DFT results

AlCo2Ta2Sb (space group I-42d, No. 122) / r2SCAN / electron effective mass m*: 1.40 m_e
Mn2YBaO5 (space group P4/nmm, No. 129) / HSE06 / electron effective mass m*: 0.63 m_e